Simulation summary

Calculations on the oxygen recoil atom in indium gallium zinc oxide (InGaZnO<sub>4</sub>) (layered, Ga/Zn-ordered structure, axes b < a < c, bonded to 2 Ga and 2 Zn, 182-atom cell at 0 K, kicked along [0.39 -1 -0.17], 62° from pointing at a bonded neighbour, on a line that passes 0.5 Å from the O atom 4.2 Å ahead) with r²SCAN molecular dynamics (remark: this method missed its lab check in oxides; may be off, as a trajectory didn't conserve energy well; may depend on the k-points and the cell's size; from the kinematics of one head-on collision with a free atom) yield an E<sub>min</sub> of Xe ions to transfer E<sub>d</sub> (any surviving defect) of 35.4 eV and a knock-on threshold E<sub>th</sub> (incident electron energy, any stable defect) of 91.7 keV.
With r²SCAN molecular dynamics, we obtain for the gallium recoil atom in gallium nitride (GaN) (P6<sub>3</sub>mc) (wurtzite structure, bonded to 4 N, 192-atom cell at 0 K, kicked about 3° off [000-1], 69° from pointing at a bonded neighbour, on a line that passes 0.2 Å from the N atom 3.2 Å ahead) (remark: not checked against measurements; from the kinematics of one head-on collision with a free atom) an E<sub>min</sub> of Xe ions to transfer E<sub>d</sub> (any surviving defect) of 54.2 eV and a knock-on threshold E<sub>th</sub> (incident electron energy, any stable defect) of 851 keV.
Calculations on the tellurium recoil atom in Sb<sub>2</sub>Te<sub>3</sub> (tetradymite structure, bonded to 3 Sb, 140-atom cell at 0 K, at r2SCAN+rVV10's lattice, kicked along [0.68 -1 0.32 0.05], 28° from pointing at a bonded neighbour, on a line that passes 1.2 Å from the Te atom 4.1 Å ahead) with r²SCAN molecular dynamics (remark: not checked against measurements; from the kinematics of one head-on collision with a free atom) yield an E<sub>min</sub> of Xe ions to transfer E<sub>d</sub> (any surviving defect) of 18.0 eV and a knock-on threshold E<sub>th</sub> (incident electron energy, any stable defect) of 643 keV.
Calculations on the arsenic recoil atom in aluminum arsenide (AlAs) (F-43m) (bonded to 4 Al, 144-atom cell at 0 K, kicked along [-0.08 -1 -0.75], 33° from pointing at a bonded neighbour, on a line that passes 0.6 Å from the As atom 4.0 Å ahead) with r²SCAN molecular dynamics (remark: not checked against measurements; from the kinematics of one head-on collision with a free atom) yield an E<sub>min</sub> of Xe ions to transfer E<sub>d</sub> (any surviving defect) of 48.4 eV and a knock-on threshold E<sub>th</sub> (incident electron energy, any stable defect) of 840 keV.